At the DD-RSH-CAM level, hafnium substituting for zinc in Zn₄SeS₃ (space group P-43m, no. 215) (alloy with ordered site occupancies) shows a highest stable charge state of 2 e and a lowest stable charge state of -1 e.

At the PBEsol ΔSCF on r2SCAN+rVV10 geometries level, a C atom (bonded to 3 H and F) of intact adsorbed CH3F on amorphous HfO₂ surface with OH at an areal density of 6.7 nm⁻² (coverage = 0.84/nm2) (remark: its lab check passed, but had no case like this; one small patch, and a learned potential made the glass; less sure, as electrons probably drifted into a level that the hole pulls down) shows a C 1s core ionization energy (relative to the vacuum level of the surface with no adsorbate, calibrated using one experimental peak) of 292.23 eV.

According to transition-state theory on RPBE//r2SCAN+rVV10, the reaction O-Co(MeCp)* + H2O → O-Co(OH)* + MeCpH (co-reactant's ligand exchange; following O-H* + Co(MeCp)2 → O-Co(MeCp)* + MeCpH; the grafted Co is bonded to one O and one OH of the surface) on hydroxylated α-cristobalite SiO₂(101) with 4.9 single silanols per nm² (surface cell area 1.63 nm²) (remark: r2SCAN+rVV10 missed its lab check on barriers; a higher saddle may lie on the way; a spin crossing wasn't calculated; the reference surface relaxed to a lower form) has a log10 of the rate coefficient in s⁻¹ for crossing the barrier out of the adsorbed state at 300 °C of 2.0 and a log10 of the rate coefficient in s⁻¹ for crossing the barrier out of the adsorbed state at 400 °C of 3.6.

According to rev-vdW-DF2 with spin-orbit coupling, a single PtSe₂ sheet placed on a single polar sheet of CuGaP₂Se₆ (cells: √3×√3 on 1×1, rotation: 30°, strained to fit: polar layer, its dipole: away from PtSe₂, its contact side: without Cu) (remark: not checked against measurements) has a valence band maximum relative to the vacuum above (at 0.67 of the way from Γ to M in the supercell's folded zone) of -5.647 eV, a layer-resolved VBM weight (layer 1, numbered bottom to top) of 17 %, a layer-resolved VBM weight (layer 2, numbered bottom to top) of 83 %, a conduction band edge E_c at the supercell Γ point with respect to the vacuum above the slab of -5.269 eV, a contribution of layer 1 from the bottom to the conduction band minimum of 91 % and a contribution of layer 2 from the bottom to the conduction band minimum of 9 %.

According to DD-r2SCAN, Mg on Si's site next to P on Si's site in 4H-SiC (space group P63mc) (in its lowest form at each charge) (remark: not checked against measurements) has a (0/−1) acceptor level above the valence band of 0.99 eV, a linear pressure coefficient of ε(0/-1) − E_VBM of 1 meV/GPa and a pressure derivative of the (0/-1) level depth below the conduction-band minimum of 2 meV/GPa.

According to r2SCAN+rVV10, the band of the antisymmetric N-H stretch of hydrogen-bonded NH2 bonded to Si (one mode per cell) at the reacting site before the step N-H* + HfCl4 → N-HfCl3* + HCl on amorphous Si3N4 with 4.3 NH2 and 4.3 NH per nm² (1.2 nm² cell) (remark: such values missed their lab check in r2SCAN+rVV10; one small patch, and a learned potential made the glass) has a wave number (harmonic) of 3643 cm-1 and a harmonic frequency of the deuterated isotopologue (D replacing H) of 2690 cm-1.

At the PBEsol (partly with r2SCAN force constants) + T-matrix and Boltzmann transport level, zirconium substituting for indium in indium mononitride (charge state +1, free-carrier scattering neglected, defect concentration 1 × 10²⁰ cm⁻³, directionally averaged) (remark: the same calculation in r2SCAN missed its lab check on dopants that give free carriers; the defect's scattering is probably a little low; the host's gap nearly or wholly closes in this functional) shows a κ_L (300 K, defect IFC perturbation only) of 87.9 W/(m K).

According to r2SCAN, Be on Ga's site in GaAl3P4 (space group P-43m) (an ordered alloy) has a Bader charge on Be for defect charge state q = -1 of 1.61 e.

At the rev-vdW-DF2//r2SCAN+rVV10 level, the removal of one surface atom as GeF2(g) on F-exchanged Ge(100)-(2×1):H (one H per dimer atom) with 1.6 H per nm² converted to F (surface unit cell of 1.28 nm²) (remark: not checked against measurements; an upper bound) shows an energy of removal at the most favourable site found, using surface ligands where any are needed of 3.29 eV.

According to RPBE on r2SCAN geometries, platinum diffusion by exchange with a vacancy in titanium monosilicide (space group Pnma, no. 62) (Si-site substitution plus Si vacancy, b < c < a cell convention) (remark: not checked against measurements) has an E_b(solute–vacancy), with E_b > 0 for attraction of 0.24 eV.

According to optB88-vdW//rev-vdW-DF2, the cyclo[CH₂CH₂CH₂CHCH] surface species on rhodium (100) (remark: the same calculation in rev-vdW-DF2 missed its lab check on binding energies) has a harmonic free energy of adsorption at 10 Pa and 200 °C of -0.25 eV, a harmonic free energy of adsorption at 10 Pa and 300 °C of 0.02 eV and a harmonic free energy of adsorption at 10 Pa and 400 °C of 0.28 eV.

According to r2SCAN+rVV10, B3-type AlN with cation-site occupancies of 12.5% Sr and 12.5% Ge (relaxed lattice parameters and positions (zero stress), one Al₃₆Sr₆Ge₆N₄₈ SQS, no configurational averaging) has a N effective coordination number of 3.5 and an average bond length l_av of N of 1.905 Å.

At the HISS level, nitrogen substituting for oxygen paired with an oxygen monovacancy in α-aluminum(III) oxide (space group R-3c, no. 167) (spin state with total moment 0 μB for defect charge +3 and 1 μB for defect charge +2, metastable form of the defect at charge +3) (remark: a lower electronic state was found; such values missed their lab check) shows a vertical optical emission energy, conduction band to defect, charge +3 before capture of 3.31 eV and a vertical valence-band-to-defect transition energy, initial charge +3 of 6.14 eV.

According to r2SCAN molecular dynamics, the recoil ejection of GeCl from the surface of Si₀.₅Ge₀.₅(100)-(2×1) with one H on each dimer atom, then H replaced by Cl at 4.9 per nm² (7.038 eV recoil along the outward surface normal applied to GeCl as a unit, 2 Ge-Ge and 1 Ge-Si surface bonds, Ge 2.06 Å beneath the topmost atom, 1.22 nm² supercell, T = 0 K, single MD trajectory) has a restoring force on GeCl at 16.19 fs of 3.00 eV/Å, a restoring force on GeCl at 31.59 fs of 3.85 eV/Å, a restoring force on GeCl at 51.39 fs of 2.05 eV/Å, a restoring force on GeCl at 75.59 fs of 1.14 eV/Å, a restoring force on GeCl at 101.99 fs of 1.04 eV/Å and a restoring force on GeCl at 134.99 fs of 0.97 eV/Å.

According to LAK + defect scattering theory, a single additional Si atom in cobalt disilicide (space group Fm-3m, no. 225) (kick-out configuration on an Co site) (remark: not checked against measurements; less reliable, as a host atom has left its site) has a dρ_0/dc (c → 0) of 15.6 μΩ cm per at.%.

According to r2SCAN on HSE06 geometries, W on Hf's site next to Y on Zr's site in HfZrO4 (space group Pc) (polar orthorhombic phase, Hf and Zr in alternate (001) planes, charge -1, spin 1, about C1 symmetry, nucleus: Zr with 7 O at 2.04 to 2.25 Å, 3.44 Å from the atom with the most spin) (remark: hardly checked against measurements for such a metal; the isotropic part lacks core polarization; in a test radical the isotropic part was over 25% off the all-electron value) has a ⁹¹Zr anisotropic hyperfine coupling constant b (A∥ = a + 2b) of -0.30 MHz.